Simulation summary

Task: estimate the an estimate of the branch point (r2SCAN+rVV10) result for Sr$_2$Cd$_2$SbAsF$_2$ (P4mm).
Answer: branch-point energy relative to the valence band maximum -0.37 eV

Task: estimate the an estimate of the branch point (r2SCAN+rVV10) result for Cd$_2$TeF$_2$ (P-3m1).
Answer: branch-point energy relative to the valence band maximum 0.21 eV

Task: estimate the an estimate of the branch point (r2SCAN+rVV10) result for BaCdPF (P4/nmm).
Answer: branch-point energy relative to the valence band maximum 0.07 eV

Q: What does an estimate of the branch point (r2SCAN+rVV10) give for InGaN2 (Pna21)?
A: The branch-point energy relative to the valence band maximum is 1.58 eV.

Q: What does an estimate of the branch point (r2SCAN) give for olivine-type Cd2GeO4 (Pnma)?
A: The branch-point energy relative to the valence band maximum is 2.54 eV.

Q: What does an estimate of the branch point (r2SCAN) give for spinel Sn$_2$GeN$_4$?
A: The branch-point energy relative to the valence band maximum is 1.50 eV.

Q: What does an estimate of the branch point (r2SCAN+rVV10) give for In2BrCl (Amm2)?
A: The branch-point energy relative to the valence band maximum is -0.02 eV.

Q: What does an estimate of the branch point (r2SCAN+rVV10) give for TlInCl2 (P4/mmm)?
A: The branch-point energy relative to the valence band maximum is 0.88 eV.

Task: estimate the an estimate of the branch point (r2SCAN+rVV10) result for ordered HgIn$_{0.25}$Ga$_{1.75}$O$_4$ (C2/m).
Answer: branch-point energy relative to the valence band maximum 2.49 eV

Task: estimate the an estimate of the branch point (r2SCAN) result for TlInTeO6 (P321).
Answer: branch-point energy relative to the valence band maximum 2.80 eV

Task: estimate the an estimate of the branch point (r2SCAN+rVV10) result for Mg$_5$Al$_2$Te$_8$ (I-4m2).
Answer: branch-point energy relative to the valence band maximum 1.12 eV

Q: What does an estimate of the branch point (r2SCAN+rVV10) give for wurtzite CdS?
A: The branch-point energy relative to the valence band maximum is 1.46 eV.